Simulation summary

low-density amorphous structure of InGaZnO<sub>4</sub> at 5.24 grams per cubic centimetre, O atom (bonded to 1 In, 2 Ga and 1 Zn; 3.49 Å from the defect) at an O vacancy holding one H (charge +1; as H on metal; the missing O was bonded to 1 Ga and 2 Zn; nearest metals Ga at 1.6 Å, Zn at 2.0 Å, Zn at 2.1 Å, Zn at 3.4 Å and Ga at 3.6 Å) / DFT (r2SCAN) (remark: not checked against measurements; a learned potential made the glass; without the cell's charged background, about 0.2 eV higher per unit of positive charge; with the core hole its sign may differ) / initial-state ΔBE(O 1s) vs. the O mean in the defect-free film -0.11 eV / initial-state O 1s core-level shift (CLS) from the same atom's binding energy in the pristine structure 0.04 eV
amorphous In-Ga-Zn-O (In:Ga:Zn = 1:2:1), O atom (neighbours Ga at 1.83 Å (which has 4 O), Zn at 1.95 Å (4 O), In at 2.21 Å (6 O), Zn at 2.26 Å (4 O); 2.95 Å from the defect) at an O vacancy (charge 0; the missing O was bonded to 1 In, 1 Ga and 1 Zn; nearest metals Ga at 1.6 Å, Zn at 1.8 Å, In at 2.0 Å, Zn at 3.4 Å and Ga at 3.5 Å) / DFT (r2SCAN) (remark: not checked against measurements; a learned potential made the glass; with the core hole its sign may differ) / initial-state ΔBE(O 1s) vs. the O mean in the defect-free film 0.03 eV / initial-state O 1s core-level shift (CLS) from the same atom's binding energy in the pristine structure 0.23 eV